{"compound": "RhLaSi3", "space_group": "No. 107", "method": "PBEsol", "formation energy per atom [eV/atom]": -0.91}
{"compound": "ZnLiGe", "space_group": "No. 186", "method": "r2SCAN", "remark": "without LO-TO splitting", "top zone-centre optical mode [cm^-1]": 295}